crystal & case & functional & remark & activation barrier (from the adsorbed state) [eV] & transition-state energy (relative to the separated reactants) [eV] & reverse barrier (from the adsorbed products) [eV] \\
\hline
α-cristobalite SiO2(101) with a single-silanol density of 4.9 nm⁻² & reaction O-SiH(NMe2)2* + H2O → O-Si(NMe2)2(OH)* + H2 (co-reactant's ligand exchange; following O-H* + SiH(NMe2)3 → O-SiH(NMe2)2* + HNMe2; the grafted Si is bonded to one O of the surface), 1.63 nm² cell & rev-vdW-DF2//r2SCAN+rVV10 & r2SCAN+rVV10 missed its lab check on barriers; a higher saddle may lie on the way & 1.63 & 0.99 & 1.52 \\